The recoil ejection of O from the surface of bare bixbyite In2O3(111) (outward normal impulse on the oxygen atom, bound to the surface via 4 indium neighbors and recessed 1.36 Å from the highest atom, recoil energy 7.58 eV, one trajectory in a 1.78 nm² cell at 0 K) was studied in r2SCAN molecular dynamics, where its greatest force pulling the O back equals 3.95 eV/Å, its rise of the O at the greatest force equals 1.78 Å, its angle of its flight from the normal (as the O comes clear) equals 33 degrees, its kinetic energy of its lateral motion (as the O comes clear) equals 0.18 eV, its kinetic energy of the slab (as the O comes clear) equals 0.52 eV and its largest displacement in the slab (as the O comes clear) equals 0.39 Å.

The recoil ejection of O from the surface of initially bare cubic TaN(100), then modified (added O: 1.3 per nm²) (9.124 eV primary knock-on atom O in the topmost position, 1 O–Ta bond to the slab, directed along the normal toward vacuum, 0.77 nm² cell, 0 K, one simulation) was studied in r2SCAN molecular dynamics, where its greatest force pulling the O back equals 7.63 eV/Å, its rise of the O at the greatest force equals 0.44 Å, its angle of its flight from the normal (as the O comes clear) equals 2 degrees, its kinetic energy of its lateral motion (as the O comes clear) equals 0.00 eV, its kinetic energy of the slab (as the O comes clear) equals 0.08 eV and its largest displacement in the slab (as the O comes clear) equals 0.17 Å.

Within r2SCAN molecular dynamics, the recoil ejection of O from the surface of bare anatase TiO2(101) (kick 25° from the outward normal at a random open azimuth to the O atom, which has 2 O-Ti bonds to the surface and is outermost, 1.16 nm² cell at 0 K, one trajectory after a recoil of 9.531 eV) is found to have a greatest force pulling the O back of 6.15 eV/Å, a rise of the O at the greatest force of 0.64 Å, an angle of its flight from the normal (as the O comes clear) of 39 degrees, a kinetic energy of its lateral motion (as the O comes clear) of 0.34 eV, a kinetic energy of the slab (as the O comes clear) of 0.59 eV and a largest displacement in the slab (as the O comes clear) of 0.44 Å.